Calculated properties

| compound | space group | system | functional | remark | substitution energy [eV] |
|---|---|---|---|---|---|
| Ba3LaSn2O9 | P-3m1 | In substituting for Sn, 1 in 4 | HSE06 | - | 3.0 |
| A15 V₃Sb | Pm3̄n | substitutional bismuth impurity at the antimony site, 1 out of 8 | r2SCAN+D3(BJ)+SOC | - | 1.7 |
| tetragonal VIr | - | substitutional cobalt impurity at the vanadium site, 1 out of 16 | r2SCAN | - | 0.6 |
| hexagonal Au₄CuSn₃ | P6̄m2 | substitutional cadmium impurity at the copper site, 1 out of 4 | optPBE-vdW | doubtful: it includes the strain energy of another functional's geometry | -0.8 |
| triclinic Pb₈Sn₂S₅Se₅ | P1̄ | substitutional antimony impurity at the tin site, 1 out of 4 | PET-OMat-S (machine-learned potential) | - | 0.8 |
| trigonal Ag₄Cu₃Al | P3m1 | substitutional gallium impurity at the aluminum site, 1 out of 4 | PBEsol | - | 0.1 |
| FePdNi2N | P4/mmm | Al substituting for Fe, 1 in 6 | SevenNet-l3i5 (machine-learned potential) | - | -1.6 |
| orthorhombic Cd₂Hg₂ZnS₅ | F222 | substitutional lithium impurity at the mercury site, 1 out of 6 | r2SCAN+D3(BJ) | - | -1.0 |
| Chevrel-phase Mo₃Se₄ | - | substitutional iodine impurity at the selenium site (3-fold site), 1 out of 16 | r2SCAN | - | 0.0 |
| MgCdSe2 | P-4m2 | Bi substituting for Se, 1 in 16 | WC | doubtful: it includes the strain energy of another functional's geometry | 3.3 |
| tetragonal ordered AgCl₀.₅Br₀.₅ | I4̄2d | substitutional iodine impurity at the chlorine site, 1 out of 8 | PET-OMat-S (machine-learned potential) | - | 0.5 |
| Sc6In2O | Fm-3m | Cd substituting for In, 1 in 8 | r2SCAN+SOC | doubtful: it includes the strain energy of another functional's geometry | 0.6 |